DFT results

r2SCAN gives PbSn<sub>3</sub>Mn<sub>2</sub> [Fmm2] (remark: doubtful: it includes the strain energy of another functional's geometry) an energy of mixing from MnSn2 and MnPb2 in the I4/mcm structure of 33.24 meV/atom.